First-principles data

| compound | case | functional | remark | quadrupole coupling C_Q of ¹⁷O [MHz] | field-gradient asymmetry η |
|---|---|---|---|---|---|
| amorphous phase of InGaZnO4 (270 K/ps quench) | O atom (neighbours Ga at 1.84 Å (which has 4 O), Zn at 2.02 Å (4 O), In at 2.03 Å (4 O); 3.01 Å from the defect) at an O vacancy (charge 0; the missing O was bonded to 1 In and 2 Zn; nearest metals Zn at 1.7 Å, Zn at 1.7 Å, In at 2.5 Å, Ga at 3.6 Å and Zn at 3.6 Å) | HSE06 on r²SCAN geometries | such values missed their lab check; a learned potential made the glass | 6.09 | 0.16 |